Ti5HfCN5 [P3m1] by PET-OMAD-S (machine-learned potential) => formation energy per atom -1.79 eV per atom